{"compound": "free-standing Hf0.5Zr0.5O2 slab (parent phase: monoclinic P21/c, orientation: (010), cation layers: 5)", "system": "alternating Hf and Zr planes, bare surfaces", "method": "PBEsol on r²SCAN+rVV10 geometries", "remark": "not checked against measurements", "surface energy (mean of both faces) [J m⁻²]": 1.40, "relative energy ΔE referenced to monoclinic P21/c bulk [meV per cation]": 465.0, "magnitude of the vacuum-level step across the film [eV]": 0.01}